Computed values

compound; case; method; remark; result
amorphous In-Ga-O with In:Ga = 1:1; "O atom (bonded to 2 In and 1 Ga; 2.69 Å from the defect) at an O vacancy holding one H (charge -1; as H on metal; the missing O was bonded to 2 In and 2 Ga; nearest metals Ga at 1.9 Å, In at 2.1 Å, In at 2.2 Å, Ga at 2.3 Å and Ga at 3.6 Å)"; LAK on r2SCAN geometries; "such values missed their lab check; a learned potential made the glass; metals trap two of the electrons, and in HSE06 such forms are almost never as stable as charge +1; the sign means little, as η is near 1"; ¹⁷O quadrupole coupling constant (C_Q) 3.35 MHz
amorphous Ga-Zn-O with Ga:Zn = 2:1; "O atom (bonded to 3 Ga; 2.64 Å from the defect) at an O vacancy (charge +2; the missing O was bonded to 2 Ga and 1 Zn; nearest metals Zn at 1.9 Å, Ga at 2.5 Å, Ga at 2.8 Å, Ga at 2.8 Å and Ga at 3.2 Å)"; r²SCAN; "such values missed their lab check; a learned potential made the glass"; "¹⁷O quadrupole coupling constant (C_Q) 6.64 MHz; asymmetry parameter of the nuclear quadrupole interaction 0.26"
In-Ga-Zn oxide (amorphous, 10:1:1 metal atomic ratio); "O atom (bonded to 3 In and 1 Zn; 3.45 Å from the defect) at an O vacancy (charge +2; the missing O was bonded to 2 In and 1 Zn; nearest metals Zn at 1.7 Å, In at 2.5 Å, In at 2.6 Å, In at 3.4 Å and In at 3.5 Å)"; LAK on r2SCAN geometries; "such values missed their lab check; a learned potential made the glass"; ¹⁷O quadrupole coupling constant (C_Q) 1.67 MHz
amorphous In-Ga-Zn oxide (In:Ga:Zn = 5:1:6); "O atom (bonded to 1 In and 3 Zn; 3.78 Å from the defect) at an O vacancy holding one H (charge +1; as H on metal; the missing O was bonded to 4 Zn; nearest metals Zn at 1.9 Å, Zn at 1.9 Å, Zn at 1.9 Å, Zn at 2.2 Å and Ga at 3.4 Å)"; r²SCAN; "such values missed their lab check; a learned potential made the glass"; "¹⁷O quadrupole coupling constant (C_Q) -2.84 MHz; asymmetry parameter of the nuclear quadrupole interaction 0.68"
amorphous In-Ga-O with In:Ga = 1:2; O atom (bonded to 2 In and 1 Ga at 1.88 to 2.06 Å), quenched structure 3, no defects; LAK on r2SCAN geometries; "such values missed their lab check; a learned potential made the glass"; ¹⁷O quadrupole coupling constant (C_Q) 5.01 MHz
In-Ga-Zn oxide (amorphous, 5:1:3 metal atomic ratio); "O atom (bonded to 3 In and 1 Zn; 2.83 Å from the defect) at interstitial H (charge -1; as H on metal; nearest metals In at 2.0 Å, In at 2.0 Å, Zn at 2.6 Å, Zn at 3.0 Å and Ga at 3.2 Å)"; r²SCAN; "such values missed their lab check; a learned potential made the glass; usually not the lowest form at this charge"; "¹⁷O quadrupole coupling constant (C_Q) -1.54 MHz; asymmetry parameter of the nuclear quadrupole interaction 0.34"
amorphous Ga₂O₃ (a-Ga₂O₃); "O atom (bonded to 3 Ga; 3.12 Å from the defect) at an O vacancy holding one H (charge +1; as H on metal; the missing O was bonded to 3 Ga; nearest metals Ga at 1.7 Å, Ga at 1.9 Å, Ga at 2.8 Å, Ga at 2.9 Å and Ga at 3.2 Å)"; r²SCAN; "such values missed their lab check; a learned potential made the glass"; "¹⁷O quadrupole coupling constant (C_Q) 5.32 MHz; asymmetry parameter of the nuclear quadrupole interaction 0.58"
In-Ga-Zn oxide (amorphous, 1:2:1 metal atomic ratio); "O atom (bonded to 3 Ga; 2.43 Å from the defect) at interstitial H (charge +1; as a hydroxyl; nearest metals Ga at 2.5 Å, In at 2.7 Å, In at 3.0 Å, Zn at 3.0 Å and Ga at 3.1 Å)"; r²SCAN; "such values missed their lab check; a learned potential made the glass"; "¹⁷O quadrupole coupling constant (C_Q) 3.99 MHz; asymmetry parameter of the nuclear quadrupole interaction 0.39"
amorphous In-Zn oxide (In:Zn = 1:2); "O atom (bonded to 2 In and 2 Zn; 3.15 Å from the defect) at interstitial H (charge -1; as a hydroxyl; nearest metals Zn at 2.3 Å, In at 2.4 Å, Zn at 2.5 Å, Zn at 2.6 Å and In at 3.1 Å)"; HSE06 on r2SCAN geometries; "such values missed their lab check; a learned potential made the glass; it may ionize in a larger cell; metals trap two of the electrons, and in HSE06 such forms are almost never as stable as charge +1; includes a lasting rearrangement of the glass; the sign means little, as η is near 1"; ¹⁷O quadrupole coupling constant (C_Q) 2.45 MHz
amorphous Ga-Zn-O with Ga:Zn = 1:2; "O atom (bonded to 1 Ga and 3 Zn; 3.75 Å from the defect) at interstitial H (charge -1; as a hydroxyl; nearest metals Zn at 2.4 Å, Zn at 2.4 Å, Zn at 2.7 Å, Zn at 2.9 Å and Ga at 3.3 Å)"; LAK on r2SCAN geometries; "such values missed their lab check; a learned potential made the glass; metals trap two of the electrons, and in HSE06 such forms are almost never as stable as charge +1; includes a lasting rearrangement of the glass; the sign means little, as η is near 1"; ¹⁷O quadrupole coupling constant (C_Q) -2.48 MHz
In-Ga-Zn oxide (amorphous, 1:4:1 metal atomic ratio); O atom (bonded to 3 Ga at 1.90 to 1.95 Å), quenched structure 7, no defects; r2SCAN with semicore states; "such values missed their lab check; a learned potential made the glass"; ¹⁷O quadrupole coupling constant (C_Q) 6.09 MHz
amorphous Ga-Zn-O with Ga:Zn = 5:1; "O atom (bonded to 2 Ga and 1 Zn; 2.97 Å from the defect) at an O vacancy with one H 2.8 Å away (charge -1; as H on metal; the missing O was bonded to 3 Ga; the metals nearest to the vacant site are Ga at 1.5 Å, Ga at 1.6 Å, Ga at 2.3 Å, Ga at 2.9 Å and Ga at 3.1 Å)"; HSE06 on r2SCAN geometries; "such values missed their lab check; a learned potential made the glass; metals trap two of the electrons"; ¹⁷O quadrupole coupling constant (C_Q) 6.49 MHz
amorphous In-Ga-Zn oxide (In:Ga:Zn = 3:1:2); "O atom (bonded to 2 In and 2 Zn; 3.69 Å from the defect) at an O vacancy (charge +2; the missing O was bonded to 1 In, 2 Ga and 1 Zn; nearest metals Zn at 2.2 Å, Ga at 2.3 Å, Ga at 2.4 Å, In at 2.5 Å and Zn at 3.4 Å)"; LAK on r2SCAN geometries; "such values missed their lab check; a learned potential made the glass"; ¹⁷O quadrupole coupling constant (C_Q) -2.74 MHz
amorphous Ga-Zn-O with Ga:Zn = 1:5; "O atom (bonded to 1 Ga and 3 Zn; 2.91 Å from the defect) at interstitial H (charge +1; as a hydroxyl; nearest metals Zn at 2.5 Å, Zn at 2.6 Å, Zn at 2.6 Å, Zn at 2.7 Å and Zn at 2.7 Å)"; LAK on r2SCAN geometries; "such values missed their lab check; a learned potential made the glass; includes a lasting rearrangement of the glass"; ¹⁷O quadrupole coupling constant (C_Q) -3.62 MHz
amorphous Ga-Zn-O with Ga:Zn = 1:1; "O atom (bonded to 1 Ga and 2 Zn; 3.44 Å from the defect) at an O vacancy holding one H (charge +1; as H on metal; the missing O was bonded to 1 Ga and 3 Zn; nearest metals Zn at 1.9 Å, Zn at 1.9 Å, Ga at 2.0 Å, Zn at 2.4 Å and Zn at 3.7 Å)"; HSE06 on r2SCAN geometries; "such values missed their lab check; a learned potential made the glass"; ¹⁷O quadrupole coupling constant (C_Q) 5.53 MHz
In-Ga-Zn oxide (amorphous, 1:3:6 metal atomic ratio); "O atom (bonded to 1 In, 1 Ga and 2 Zn; 2.86 Å from the defect) at an O vacancy (charge +2; the missing O was bonded to 1 Ga and 2 Zn; nearest metals Zn at 1.8 Å, Ga at 2.4 Å, Zn at 2.5 Å, Zn at 2.7 Å and Ga at 2.8 Å)"; LAK on r2SCAN geometries; "such values missed their lab check; a learned potential made the glass; includes a lasting rearrangement of the glass"; ¹⁷O quadrupole coupling constant (C_Q) 4.27 MHz
amorphous In-Ga-Zn oxide (In:Ga:Zn = 2:1:2); O atom (bonded to 2 In and 1 Ga at 1.85 to 2.07 Å), defect-free, quenched sample 6; LAK on r2SCAN geometries; "such values missed their lab check; a learned potential made the glass"; ¹⁷O quadrupole coupling constant (C_Q) 4.50 MHz
amorphous In-Zn-O with In:Zn = 1:5; "O atom (bonded to 1 In and 2 Zn; 3.53 Å from the defect) at an O vacancy (charge +2; the missing O was bonded to 1 In and 3 Zn; nearest metals Zn at 1.7 Å, Zn at 1.9 Å, Zn at 2.5 Å, In at 2.7 Å and Zn at 3.3 Å)"; LAK on r2SCAN geometries; "such values missed their lab check; a learned potential made the glass; includes a lasting rearrangement of the glass"; ¹⁷O quadrupole coupling constant (C_Q) -2.80 MHz
amorphous In-Ga-O with In:Ga = 2:1; O atom (bonded to 2 In and 1 Ga at 1.86 to 2.15 Å), quenched structure 3, no defects; LAK on r2SCAN geometries; "such values missed their lab check; a learned potential made the glass"; ¹⁷O quadrupole coupling constant (C_Q) 5.79 MHz
amorphous In-Zn-O with In:Zn = 2:1; "O atom (bonded to 3 In; 3.41 Å from the defect) at interstitial H (charge -1; as H on metal; nearest metals In at 1.8 Å, In at 1.9 Å, In at 3.0 Å, In at 3.4 Å and Zn at 3.7 Å)"; HSE06 on r2SCAN geometries; "such values missed their lab check; a learned potential made the glass; usually not the lowest form at this charge; includes a lasting rearrangement of the glass"; ¹⁷O quadrupole coupling constant (C_Q) 6.50 MHz
amorphous In-Ga-O with In:Ga = 1:5; "O atom (bonded to 3 In and 1 Ga; 3.41 Å from the defect) at an O vacancy (charge +2; the missing O was bonded to 1 In and 2 Ga; nearest metals In at 2.3 Å, Ga at 2.5 Å, Ga at 2.9 Å, Ga at 3.1 Å and Ga at 3.3 Å)"; LAK on r2SCAN geometries; "such values missed their lab check; a learned potential made the glass; includes a lasting rearrangement of the glass"; ¹⁷O quadrupole coupling constant (C_Q) 1.80 MHz
amorphous In-Ga oxide (In:Ga = 3:1); "O atom (bonded to 3 In; 2.84 Å from the defect) at interstitial H (charge -1; as a hydroxyl; nearest metals Ga at 2.4 Å, In at 2.4 Å, In at 2.5 Å, In at 2.7 Å and In at 3.5 Å)"; HSE06 on r2SCAN geometries; "such values missed their lab check; a learned potential made the glass; metals trap two of the electrons, and in HSE06 such forms are almost never as stable as charge +1; includes a lasting rearrangement of the glass"; ¹⁷O quadrupole coupling constant (C_Q) 6.06 MHz
a-InGaZnO₄ (cooling rate 270 K/ps); "O atom (bonded to 1 In, 1 Ga and 2 Zn; 3.06 Å from the defect) at an O vacancy with one H 4.0 Å away (charge +1; as H on metal; the missing O was bonded to 1 In and 2 Zn; the metals nearest to the vacant site are Zn at 1.8 Å, In at 2.2 Å, Zn at 2.3 Å, In at 2.8 Å and Ga at 3.1 Å)"; HSE06 on r2SCAN geometries; "such values missed their lab check; a learned potential made the glass; includes a lasting rearrangement of the glass"; ¹⁷O quadrupole coupling constant (C_Q) 2.28 MHz
In-Ga-Zn oxide (amorphous, 3:1:1 metal atomic ratio); "O atom (bonded to 2 In and 2 Ga; 3.38 Å from the defect) at an O vacancy (charge +2; the missing O was bonded to 2 In and 1 Ga; nearest metals Ga at 1.7 Å, In at 2.1 Å, In at 2.3 Å, In at 3.2 Å and Ga at 3.3 Å)"; HSE06 on r2SCAN geometries; "such values missed their lab check; a learned potential made the glass"; ¹⁷O quadrupole coupling constant (C_Q) -2.66 MHz
In-Ga-Zn oxide (amorphous, 2:3:1 metal atomic ratio); "O atom (bonded to 2 In and 1 Ga; 3.55 Å from the defect) at an O vacancy holding one H (charge +1; as H on metal; the missing O was bonded to 2 In and 2 Ga; nearest metals Ga at 1.9 Å, Ga at 2.2 Å, In at 2.4 Å, In at 2.4 Å and Zn at 3.5 Å)"; LAK on r2SCAN geometries; "such values missed their lab check; a learned potential made the glass"; ¹⁷O quadrupole coupling constant (C_Q) 4.21 MHz
amorphous In-Ga-Zn oxide (In:Ga:Zn = 1:1:4); O atom (bonded to 1 Ga and 3 Zn at 1.83 to 2.32 Å), defect-free, quenched sample 5; r2SCAN with semicore states; "such values missed their lab check; a learned potential made the glass"; ¹⁷O quadrupole coupling constant (C_Q) -2.70 MHz
In-Ga-Zn oxide (amorphous, 3:2:1 metal atomic ratio); "O atom (bonded to 2 Ga and 1 Zn; 3.33 Å from the defect) at an O vacancy (charge +2; the missing O was bonded to 1 In, 1 Ga and 1 Zn; nearest metals Ga at 2.2 Å, In at 2.5 Å, Zn at 2.6 Å, In at 3.1 Å and Ga at 3.5 Å)"; LAK on r2SCAN geometries; "such values missed their lab check; a learned potential made the glass"; ¹⁷O quadrupole coupling constant (C_Q) 5.96 MHz
amorphous In-Zn-O with In:Zn = 1:1; "O atom (bonded to 2 In and 2 Zn; 2.69 Å from the defect) at an O vacancy (charge 0; the missing O was bonded to 2 In and 2 Zn; nearest metals In at 1.4 Å, Zn at 1.7 Å, In at 2.6 Å, Zn at 2.7 Å and Zn at 3.0 Å)"; HSE06 on r2SCAN geometries; "such values missed their lab check; a learned potential made the glass; it may ionize in a larger cell; the sign means little, as η is near 1"; ¹⁷O quadrupole coupling constant (C_Q) 3.01 MHz
amorphous In-Zn oxide (In:Zn = 1:3); "O atom (bonded to 3 In and 1 Zn; 3.96 Å from the defect) at interstitial H (charge +1; as a hydroxyl; nearest metals Zn at 2.3 Å, Zn at 2.4 Å, In at 2.7 Å, Zn at 2.9 Å and Zn at 3.2 Å)"; LAK on r2SCAN geometries; "such values missed their lab check; a learned potential made the glass; includes a lasting rearrangement of the glass"; ¹⁷O quadrupole coupling constant (C_Q) -2.41 MHz
amorphous In-Ga-Zn oxide (In:Ga:Zn = 2:1:3); "O atom (bonded to 1 In, 1 Ga and 1 Zn; 2.69 Å from the defect) at an O vacancy with one H 2.2 Å away (charge -1; as H on metal; the missing O was bonded to 1 Ga and 2 Zn; the metals nearest to the vacant site are In at 1.6 Å, In at 1.8 Å, Ga at 2.5 Å, Zn at 2.6 Å and Zn at 3.2 Å)"; HSE06 on r2SCAN geometries; "such values missed their lab check; a learned potential made the glass; the structure isn't a minimum in HSE06; metals trap two of the electrons, and in HSE06 such forms are almost never as stable as charge +1; includes a lasting rearrangement of the glass"; ¹⁷O quadrupole coupling constant (C_Q) 3.78 MHz